DFT results

Formula  Symmetry  Case  Functional  Remark  Result
amorphous 1:3:6 indium-gallium-zinc oxide  -  O atom (of those within 4 Å) whose 1s level changes most at an O vacancy holding one H (charge +1)  HSE06 on r2SCAN geometries  such values missed their lab check; a learned potential made the glass; some sites include a lasting rearrangement of the glass  unsigned ¹⁷O QCC (C_Q), avg. of 12 sites 4.14 MHz; smallest magnitude of C_Q = e²qQ/h for ¹⁷O among 12 sites 1.90 MHz; highest absolute value of C_Q(¹⁷O) across 12 sites 6.05 MHz; standard deviation (1σ) of the magnitude of the ¹⁷O quadrupolar coupling constant C_Q over 12 sites 1.34 MHz
the Ru adatom on Ru/Si-terminated CsCl-type RuSi(110)  -  ideal cut  r2SCAN + transition-state theory with r2SCAN vibrations  this method missed its lab check on pure metals' adatoms; its lowest form is Ru on Si's site plus Si adatom; uses lower magnetic states in which it wasn't relaxed  log10[Dd (cm²/s)] along [001] at T = 300 °C -11.1; base-10 logarithm of the surface mass-transport coefficient δD in cm³ s⁻¹ in the [001] direction at 100 °C, stoichiometric material -63.9; base-10 logarithm of the surface mass-transport coefficient δD in cm³ s⁻¹ in the [001] direction at 300 °C, stoichiometric material -44.9; base-10 logarithm of the surface mass-transport coefficient δD in cm³ s⁻¹ in the [001] direction at 400 °C, stoichiometric material -39.6
V_N near the Si3N4/Si(001) interface  -  2.4 Å inside amorphous Si3N4 from interface 1, site with 3 bonds to Si, EF set at EV of Si, exchange with N2 molecules  HISS  one site in one model; includes a wider rearrangement of the stack; not converged with the cell's size; not checked against measurements  formation energy of the +1 charge state 3.02 eV
gaseous Al(C14H28NSi3)(Et)2 (C14H28NSi3 has SMILES C[Si](C)(C)[C-]([Si](C)(C)C)[Si](C)(C)c1ccccn1)  -  from the crystal with space group P-1, 2 formula units per primitive cell  rev-vdW-DF2  -  permanent electric dipole moment (μ) 5.50 D; average length of the Al–N bonds 2.025 Å; average length of the Al–C bonds 2.019 Å
Ir(CH2CHCH2)(CO)3* + O* → Ir(CO)3* + CH2CH(CH2)O* on Ir(111)  -  -  r2SCAN+rVV10//rev-vdW-DF2  the same calculation in rev-vdW-DF2 missed its lab check; a bond is so stretched that an adsorbate may be little more than its pieces; a ligand is bound by another atom than usual; the saddle is only one stage's, and another may be higher; the barrier may be far too high, as the path may not begin at the reactant's lowest pose; DFT didn't follow the whole path  reaction barrier referenced to the separately adsorbed reactants 2.74 eV
lutetium-doped wurtzite AlN (16.7% of cation sites)  -  (0001) thin film under -1% biaxial strain, one quasirandom Al40Lu8N48 supercell, monodomain state  DFT-LDA  not checked against measurements  elastic stiffness C11 340 GPa; elastic stiffness C12 156 GPa; elastic stiffness C13 131 GPa; elastic stiffness C33 302 GPa; elastic stiffness C44 93 GPa
amorphous InGaZnO4  -  O atom (bonded to 1 In, 1 Ga and 1 Zn at 1.84 to 2.19 Å), defect-free, quenched sample 2  r2SCAN with semicore states  such values missed their lab check; a learned potential made the glass  ¹⁷O NMR quadrupolar coupling parameter C_Q 4.76 MHz
β-Si3N4  P63/m  P_N, charge -1, spin 1/2, on the N site with 3 Si at a mean 1.74 Å, about C1 symmetry, nucleus: Si with 4 N at 1.71 to 1.73 Å, 4.77 Å from the atom with the most spin  r2SCAN on HSE06 geometries  this charge is never the stable one  Voronoi spin population of the atom 0.019 electrons
the aqueous oxidation of the Ge-H bond of GeH2(GeH3)-H (a cluster model of germanium) by HO2⁻  -  3 further explicit waters, etchant at 1 mol/L, one-step oxidation  ωB97M-V/SMD//B3LYP-D4  this method missed its lab check; the change with temperature is unreliable; B3LYP-D4 and ωB97M-V disagree, so the saddle may be misplaced; probably too high, as this functional overestimates saddles with a long O-O bond; ωB97M-V's barriers for Ge and SiGe are far above those from measured etch rates  largest free energy barrier at 80 °C measured from the reactants or any preceding minimum 148.4 kJ/mol; log10 of the Eyring rate constant per bond (s⁻¹) at 80 °C and 1 M etchant -9.1
gaseous WF2Cl2  -  name: dichlorodifluorotungsten  ωB97M-V//ωB97X-D3(BJ)  -  ground-state spin multiplicity (2S + 1) 3
wurtzite GaN  P63mc  interstitial O, neutral, 1e20 defects/cm³  PBEsol (partly with r2SCAN force constants) + T-matrix and Boltzmann transport  the same calculation in r2SCAN missed its lab check; rough, as an atom is too loosely held to be harmonic  mean phonon-defect scattering rate at 1 THz (force-constant perturbation only) 0.59 ns⁻¹; mean phonon-defect scattering rate at 1.5 THz (force-constant perturbation only) 4.0 ns⁻¹; mean phonon-defect scattering rate at 2 THz (force-constant perturbation only) 21 ns⁻¹; mean phonon-defect scattering rate at 3 THz (force-constant perturbation only) 88 ns⁻¹; mean phonon-defect scattering rate at 4 THz (force-constant perturbation only) 59 ns⁻¹; mean phonon-defect scattering rate at 6 THz (force-constant perturbation only) 30 ns⁻¹
Br-covered Si(100) at 6.8 Br atoms/nm², starting from the clean p(2×2) buckled-dimer surface  -  reaction 1/2 Br2(g) → Br(surface), periodic surface cell, 1.18 nm² in area  r2SCAN+rVV10  this method missed its lab check on metals  cumulative average reaction energy up to this coverage, starting from zero -2.46 eV; incremental reaction energy, averaged from 5.1 per nm² up to this coverage -2.45 eV
P42/nmc tetragonal Hf0.5Zr0.5O2, Er on 6.25% of cation sites, compensating O vacancies on 1.56% of O sites  -  epitaxial constraint: polar phase (001), biaxial strain -2%, orientation of lowest energy for this phase, 1 SQS, Hf15Zr15Er2O63  DFT (PBEsol)  not checked against measurements  mean optical dielectric constant 5.34
polar orthorhombic (Pca21) ZrO2 with C on 6.25% of the cation sites  -  stress-free, one quasi-random Zr30C2O64 cell, uniform polarization reversal with oxygen crossing the cation planes, through Pbcm  r2SCAN+rVV10  -  mean anion displacement between the two polarization states, relative to the cations 0.750 Å; effective charge per anion over the polarisation reversal path -2.01 e
reaction Mo(cyclo[C(CH2)CHCHCHCHCH])(PhMe)* → Mo(PhMe)* + cyclo[C(CH2)CHCHCHCHCH]* on Mo(110)  -  -  r2SCAN+rVV10//rev-vdW-DF2  the same calculation in rev-vdW-DF2 missed its lab check; the saddle has no imaginary mode on a rigid slab; the barrier may be far too high, as the path may not begin at the reactant's lowest pose  intrinsic activation energy of the surface step, from the adsorbed reactant 1.58 eV
amorphous SiO2 surface with an OH density of 4.1 nm⁻²  -  reaction O-H* + MoF6 → O-MoF5* + HF at a full inhibitor layer of acetic acid (bound by AcOH + OH* → C2H3O2* + H2O; 3.4 per nm²), less one molecule per cell,, surface cell area 1.45 nm², p = 10 Pa  transition-state theory on rev-vdW-DF2//r2SCAN+rVV10  not checked against measurements; one patch of a glass that a learned potential made; the slab has a lower form; with estimated vibrations  log10 of the first-order rate constant for reaction of the adsorbed species, in s⁻¹, at 400 °C 7.9
amorphous In-Ga-Zn oxide (In:Ga:Zn = 2:2:1)  -  Ga atom (neighbours O at 1.90, 1.91, 1.95 and 1.97 Å; H at 1.67 Å; nearest metal Zn at 2.88 Å; 1.67 Å from the defect) at interstitial H (charge -1; as H on metal; nearest metals Ga at 1.7 Å, Zn at 1.7 Å, In at 3.0 Å, Ga at 3.0 Å and In at 3.2 Å)  HSE06 ΔSCF on r2SCAN geometries  not checked against measurements; a learned potential made the glass; usually not the lowest form at this charge; includes a lasting rearrangement of the glass; without the cell's charged background, about 0.2 eV higher per unit of positive charge  Ga 2p chemical shift in binding energy, referenced to the average of all Ga sites in the defect-free film -0.17 eV
the first intermediate in the aqueous cleavage of the Si-C bond of SiF3-CH3 (a cluster model of a low-k organosilicate) by water  -  4 further explicit waters, in pure water, associative path; at this point: adduct  B3LYP-D4/C-PCM  -  d(Si–C) for the bond to the leaving group 1.853 Å; new Si–O bond length 1.906 Å; angle of the new bond relative to the bond to the leaving group 90 deg
single gas-phase pair of neutral He and Lu atoms  -  lowest state found, E(AB) − E(A) − E(B)  scalar-relativistic MP2  not checked against measurements  interatomic potential energy U(r) at r = 1.4 Å 4.698 eV; interatomic potential energy U(r) at r = 1.5 Å 3.259 eV; interatomic potential energy U(r) at r = 1.6 Å 2.331 eV; interatomic potential energy U(r) at r = 3.25 Å 0.088 eV
single gas-phase pair of neutral Pd and Cs atoms  -  lowest state found, E(AB) − E(A) − E(B)  scalar-relativistic CCSD(T)  not checked against measurements  interatomic potential energy U(r) at r = 1.2 Å 112.0 eV; interatomic potential energy U(r) at r = 1.3 Å 70.86 eV; interatomic potential energy U(r) at r = 1.4 Å 44.87 eV; interatomic potential energy U(r) at r = 1.5 Å 28.19 eV; interatomic potential energy U(r) at r = 1.6 Å 17.37 eV; interatomic potential energy U(r) at r = 1.8 Å 5.761 eV
tetragonal MoSi2  I4/mmm  (112) facet, outer planes as cut: Si/Si/Mo/Si at depths of 0.0/0.7/1.3/2.0 Å, axes: 3.2 × 3.2 × 7.9 Å  r2SCAN+rVV10//rev-vdW-DF2  not checked against measurements  γ_surf (at mid-range chemical potentials) 2.47 J m-2
the gas-phase dissociative electron attachment e⁻ + ZrCpMe2 → ZrCpMe + CH3⁻  -  -  ωB97M-V//ωB97X-D3(BJ)  not checked against measurements  thermodynamic threshold energy at 0 K 3.00 eV
protonolysis reaction MoO2Br2(g) + HI(g) → MoO2BrI(g) + HBr(g)  -  -  transition-state theory with Eckart tunneling on CCSD(T)//ωB97X-D3(BJ)  the same calculation in ωB97M-V missed its lab check on rates; its basis overbinds saddles with such heavy atoms, so the barrier is probably too low  log10 of the bimolecular rate constant in cm³/(molecule·s) at 100 °C (high-pressure limit) -20.7; log10 of the bimolecular rate constant in cm³/(molecule·s) at 200 °C (high-pressure limit) -19.2; log10 of the bimolecular rate constant in cm³/(molecule·s) at 300 °C (high-pressure limit) -18.1; log10 of the bimolecular rate constant in cm³/(molecule·s) at 400 °C (high-pressure limit) -17.3
cubic Pd3In  Pm-3m  -  DFT (PBEsol)  not checked against measurements  (ħω_p)² 28.0 eV²
ligand substitution in water ([Cu(H2O)4]⁺ + C3H5NO2S²⁻ ⇄ [Cu(C3H5NO2S)(H2O)]⁻ + 3 H2O)  -  ligand, in any protonation state: L-cysteinate  LC-ωPBE-D3(BJ)/SMD//B3LYP-D4 with no outer waters  the same calculation in ωB97M-V/SMD missed its lab check; the method's mean absolute error on like measurements is 8.8 log units  log10 of the association constant at 25 °C 27.0
bare Ru(0001) substrate  -  ordered monolayer of the amine C6H7N (R-NH2 → RNH2*, R = phenyl), 4.54 molecules/nm², 2 per cell  r2SCAN+rVV10 on rev-vdW-DF2 geometries  not checked against measurements  work function Φ of the uncoated substrate 5.16 eV
loss of one H atom from adsorbed CH3CNCH3 to the surface, forming CH3NCCH2* and H*, on Al-terminated RuAl(100)  -  -  optB88-vdW//rev-vdW-DF2  the same calculation in rev-vdW-DF2 missed its lab check  intrinsic activation energy of the surface step, from the adsorbed reactant 1.36 eV
N on O's site in amorphous In-Ga-Zn oxide (In:Ga:Zn = 5:1:6)  -  at an O site originally bonded to Zn at 1.91 Å, Zn at 1.93 Å, Zn at 1.94 Å, Zn at 1.98 Å  DD-PBE0  a learned potential made the glass; not checked against measurements, and a related check on crystals missed; one site in one model  (−/+) level's depth below the conduction band minimum 1.31 eV; (−/+) level relative to the valence band maximum 1.60 eV
Si(OSiH3)(SiH3)2-H + OH⁻ (Si-H cleavage in water, Si native oxide cluster model)  -  with 3 extra explicit water molecules and 1 M etchant, via an associative route  ωB97M-V/SMD//B3LYP-D4  this method missed its lab check; the change with temperature is unreliable; rough, as its top isn't a saddle  largest free energy barrier at 80 °C measured from the reactants or any preceding minimum 47.4 kJ/mol; log10 of the Eyring rate constant per bond (s⁻¹) at 80 °C and 1 M etchant 5.9
fluorinated silicate glass (SiOF) containing 7 at.% F (Si36F8O68 cell)  -  reaction Si-F + NH3 → Si-NH2 + HF of one molecule with one Si-F bond, one typical 1.58 Å bond, first coordination shell of the target Si: 1 × F at 1.58 Å and 3 × O at 1.60, 1.61, 1.61 Å, leaving F 1-fold coordinated by Si  transition-state theory on r2SCAN+rVV10  not checked against measurements; the glass is a bond-switching model; may be several orders of magnitude too high; no tunnelling or back reaction  common logarithm of the rate constant in s⁻¹ at T = 25 °C, given a molecule neighboring the bond -8.1; log10 of the number of reactions per bond per second at 25 °C when equilibrated with the gas at 1 bar -9.2
monoclinic (P21/c) HfO2 with Sc on 6.25% of the cation sites and Ta on 6.25% of the cation sites  -  stress-free, one quasi-random Hf28Sc2Ta2O64 cell  DFT-LDA  -  direction-averaged clamped-strain static permittivity 17.9; smallest eigenvalue of the static εr tensor at zero strain change 14.5; second-largest principal static permittivity at constant strain 18.7; ε_max^S (static, largest principal value) 20.6
cubic BN  -  Zn_i  r2SCAN meta-GGA  the spin is unsure; a lower state may be missing; the guest may have taken a host atom's site  number of unpaired electrons per defect of charge 0 0.0; number of unpaired electrons per defect of charge -1 1; number of unpaired electrons per defect of charge -2 0.0; Zn site-projected magnetic moment inside the PAW augmentation sphere, defect charge -1 0.00 μB